r2SCAN+rVV10//rev-vdW-DF2 run on CH3OH(a) → CH3O(a) + H(a) on the Ru(10-15) facet (remark: not checked against measurements) finished: energy change of the surface reaction, each species adsorbed on its own = -0.89 eV
RPBE//rev-vdW-DF2 run on the reaction MoOCl3* + AlH3* → AlH3Cl* + MoOCl2* on Mo(110) (remark: this method puts whole depositions too far uphill; a bond is so stretched that an adsorbate may be little more than its pieces) finished: energy change of the surface reaction, each species adsorbed on its own = -0.33 eV